According to r²SCAN, Ag2 Cd1 S1 Te1 [P3m1] has a cell volume per atom of 24.7 Å³/atom.
According to r²SCAN, Cr1 Pd3 [I4/mmm] (pressure: 2.5 GPa) has a cell volume per atom of 14.6 Å³/atom.